rev-vdW-DF2 gives CoNiSi2 (Pmn21) (+3% biaxial strain in the (100) plane) a density of electronic states g(E) within roughly 0.2 eV on either side of the Fermi level of 0.382 states/eV per atom. DFT-PBEsol predicts that Ni₃PdGe₄ (No. 6) (-2.25% uniaxial strain parallel to [001]) has a density of electronic states g(E) within roughly 0.2 eV on either side of the Fermi level of 0.279 states/eV per atom, a total energy per atom referenced to zero strain of 2.911 meV atom⁻¹ and an axial stress under uniaxial loading (tensile positive) of -2.808 GPa. DFT-PBE predicts that HgSbS₂ (No. 166) (lattice fixed to that of AuSbS₂) has a density of electronic states g(E) within roughly 0.2 eV on either side of the Fermi level of 0.436 states/eV per atom and a mean magnitude of the group velocity on the Fermi surface of 6.940 10⁵ m/s. DFT-r2SCAN predicts that CoFeB₂ (No. 26) has a density of electronic states g(E) within roughly 0.2 eV on either side of the Fermi level of 0.371 states/eV per atom, a spin polarization P close to the Fermi level of -38.71 % and a largest atomic spin magnetic moment of 1.633 μB.